A Mn-for-Zn substitution in stannite-type Cu₂SiTe₄Zn (in the growth that favours it most) was studied in r2SCAN+rVV10 with HSE06 band edges, where its E_f(q = 0, EF = E_VBM) equals 0.11 eV and its E_f(q = -1, EF = E_VBM) equals 1.39 eV. Ag2HgSnSeS3 (Cm) was studied in r2SCAN+rVV10, where its rms displacement of Ag along the a axis at 298 K equals 0.223 Å, its Ag rms displacement from equilibrium along b, ⟨u_b²⟩^(1/2), at 298 K equals 0.305 Å, its rms thermal displacement of Ag atoms parallel to c at 298 K equals 0.233 Å, its rms displacement of Hg along the a axis at 298 K equals 0.190 Å, its Hg rms displacement from equilibrium along b, ⟨u_b²⟩^(1/2), at 298 K equals 0.195 Å and its rms thermal displacement of Hg atoms parallel to c at 298 K equals 0.201 Å. Iridium-193 Mössbauer spectra of IrMg₃ (Pnma) was studied in r2SCAN meta-GGA, where its Ir quadrupole splitting equals -0.91 mm/s, its Vzz at the Ir nucleus equals -5.51 ×10²¹ V/m² and its ηQ(Ir) equals 0.66. Within r2SCAN with HSE06 band edges, a Sr self-interstitial in monoclinic strontium metaniobate (in the growth that favours it most) (remark: further charges may be stable) is found to have a defect formation energy E^f for a mid-gap Fermi level of -1.59 eV. Al on Sn's site in Ba2TiSnO6 (Fm-3m) was studied in r2SCAN with HSE06 band edges (remark: further charges may be stable), where its ε(1+/1-) − Ev equals 0.97 eV. Ca₁₂InZn₅ (Immm) was studied in r2SCAN meta-GGA, where its Vzz at the In nucleus equals -5.00 ×10²¹ V/m², its ηQ(In) equals 0.49, its absolute value of eQV_zz/h at the indium nucleus equals 93.4 MHz and its highest pure quadrupole resonance frequency of indium equals 15.3 MHz. α-SnS (Pnma) was studied in HSE06+SOC, where its thermoelectric power of the undoped crystal at room temperature equals -108 uV/K. Within r2SCAN+rVV10 shifted to the HSE06 gap, C₃₆H₂₆S₄ (P1̄) is found to have a refractive index at a wavelength of 589 nm of 3.12. A Cd vacancy in CdO₆Rb₂Se₂ (R3̄m) was studied in HSE06 hybrid DFT, where its ε(3+/2+) − Ev equals 0.23 eV, its ε(2+/1+) − Ev equals 0.37 eV and its ε(1+/0) − Ev equals 0.52 eV. NbIr/6H-SiC(0001) was studied in r2SCAN meta-GGA, where its interface energy equals 0.18 J/m^2. Osmium-189 Mössbauer spectra of cubic Laves phase LaOs₂ was studied in r2SCAN meta-GGA, where its Os Mössbauer quadrupole coupling constant e²qQ equals -17.70 mm/s, its Vzz at the Os nucleus equals -24.9 ×10²¹ V/m² and its ηQ(Os) equals 0.00. Within r2SCAN meta-GGA, gold-197 Mössbauer spectra of Au₂Ba₃Sr₄ (C2/m) is found to have an Au quadrupole splitting of 0.34 mm/s, a Vzz at the Au nucleus of 2.99 ×10²¹ V/m² and a ηQ(Au) of 0.59. Within r2SCAN with HSE06 band edges, V on W's site in RbLaW2O8 (C2/m) (site 4i at 0.3 0 0.07, in the growth that favours it most) is found to have an E_f(q = +1, EF = E_VBM) of 0.44 eV. HgMgS₄Sn (Imma) was studied in r2SCAN meta-GGA, where its absolute value of eQV_zz/h at the mercury nucleus equals 189 MHz and its highest pure quadrupole resonance frequency of mercury equals 98.0 MHz. Within r2SCAN meta-GGA, iridium-193 Mössbauer spectra of EuIrSn₂ (Cmcm) is found to have an Ir quadrupole splitting of -1.69 mm/s, a Vzz at the Ir nucleus of -9.76 ×10²¹ V/m² and a ηQ(Ir) of 0.89. Sc8CoPd2 (C2/m) was studied in r2SCAN+SOC, where its MAE/V equals 0.032 MJ/m³ and its magnetic anisotropy ΔE equals 0.045 meV per magnetic atom.